Within DFT (r2SCAN), the IrNiSi₂(100) surface (space group Pmn2₁, orthorhombic) (6.9 Å thick layer) is found to have a mean distance to the closest neighbouring atom of 2.285 Å, a distance between the top and bottom atomic planes of the slab of 5.037 Å and a shortest nearest-neighbor distance of 2.221 Å. the AlSb(100) surface (space group I4̄m2, tetragonal) (21.7 Å thick layer) was studied in DFT-PBEsol, where its mean distance to the closest neighbouring atom equals 2.809 Å, its distance between the top and bottom atomic planes of the slab equals 19.50 Å and its shortest nearest-neighbor distance equals 2.800 Å.